Simulation summary

[r2SCAN+rVV10] Ni_6 on ML 1T-PtSe2, unreacted with the surface (remark: this method missed its lab check; a larger cell may hold a lower, longer shape; rests on an intact structure that is metastable against reacting with the surface; the flat form isn't level): energy difference between heaped or upright and flat-lying structures (former minus latter) = -0.48 eV
[rev-vdW-DF2] cluster of 6 aluminum atoms on hydroxylated monoclinic HfO2(-111) with terminal and bridging OH densities of 2.3 and 2.3 per nm², unreacted with the surface (remark: the same calculation in r2SCAN+rVV10 missed its lab check; rests on an intact structure that is metastable against reacting with the surface; the flat form isn't level): energy difference between heaped or upright and flat-lying structures (former minus latter) = -0.48 eV
[DFT-PBEsol] Mg_6/W2N(001), tetragonal β-Mo2N prototype, unterminated, unreacted with the surface (remark: the same calculation in r2SCAN+rVV10 missed its lab check; a larger cell may hold a lower, longer shape; the surface is metastable, as it has a lower form): energy difference between heaped or upright and flat-lying structures (former minus latter) = 1.37 eV
[DFT-PBEsol] 2-atom Sb cluster on the Rh(111) surface, unreacted with the surface (remark: the same calculation in r2SCAN+rVV10 missed its lab check): energy difference between heaped or upright and flat-lying structures (former minus latter) = 3.85 eV
[DFT-PBEsol] Mn_3/TaC(100) (clean surface), unreacted with the surface (remark: the same calculation in r2SCAN+rVV10 missed its lab check; its magnetic state differs between methods): energy difference between heaped or upright and flat-lying structures (former minus latter) = 0.85 eV
[RPBE] a 3-atom Sn cluster on W(110), with half a layer of O in threefold hollows (2×1), unreacted with the surface (remark: the same calculation in r2SCAN+rVV10 missed its lab check): energy difference between heaped or upright and flat-lying structures (former minus latter) = 0.56 eV
[HSE06+D3(BJ)//r2SCAN+rVV10] Al_6 on ML 1T-HfS2, unreacted with the surface (remark: the same calculation in r2SCAN+rVV10 missed its lab check; a larger cell may hold a lower, longer shape; the program warned about an electronic state): energy difference between heaped or upright and flat-lying structures (former minus latter) = 0.20 eV
[r2SCAN+rVV10] Nb_3 supported on β-Si3N4 (10-10) with 4.5 NH2 per nm² and 4.5 NH per nm², unreacted with the surface (remark: this method missed its lab check; may include a change of the surface itself; rests on an intact structure that is metastable against reacting with the surface; the flat form isn't level): energy difference between heaped or upright and flat-lying structures (former minus latter) = 0.46 eV
[r2SCAN+rVV10] 5-atom Co cluster on the bare m-ZrO2(-111) surface, unreacted with the surface (remark: this method missed its lab check; the flat form isn't level): energy difference between heaped or upright and flat-lying structures (former minus latter) = -0.02 eV
[RPBE] Sb_5 on Ru(0001) with 1 ML of H in fcc hollows, unreacted with the surface (remark: the same calculation in r2SCAN+rVV10 missed its lab check; a larger cell may hold a lower, longer shape): energy difference between heaped or upright and flat-lying structures (former minus latter) = 1.12 eV
[r2SCAN+rVV10] a 6-atom Zn cluster on α-cristobalite SiO2(101) with 2.4 OSiMe3 and 2.4 OH per nm², unreacted with the surface (remark: this method missed its lab check; may include a change of the surface itself; an atom lies within the surface; the flat form isn't level): energy difference between heaped or upright and flat-lying structures (former minus latter) = -0.58 eV
[HSE06+D3(BJ)//r2SCAN+rVV10] supported Sn_4 cluster on a single layer of WS2, unreacted with the surface (remark: the same calculation in r2SCAN+rVV10 missed its lab check; the flat form isn't level): energy difference between heaped or upright and flat-lying structures (former minus latter) = 0.68 eV